An O atom (in Cl2MoO; bonded to Mo, and to Si of the surface) of reacted MoOCl4 (split into Cl2MoO (on Si) and 2 × Cl (on Si)) on bare Si(100) in the p(2×2) buckled-dimer reconstruction (θ = 0.85 nm⁻²) was studied in r²SCAN ΔSCF on r²SCAN+rVV10 geometries (remark: not checked against measurements; other products may be lower), where its initial-state part of the O 1s shift (relative to O bonded to Mo in gaseous MoOCl4) equals -1.08 eV.

the Ca vacancy on the Ca-terminated C15-Al2Ca(311) surface (without reconstruction, thermodynamically most stable termination) was studied in r²SCAN (remark: not checked against measurements; its lowest form is Al vacancy plus Al on Ca's site; a lower path may exist; this ideal face wouldn't be stable in equilibrium), where its Vineyard attempt frequency (along [0-11]) equals 5.2 THz and its magnitude of the saddle's imaginary frequency (along [0-11]) equals 1.3 THz.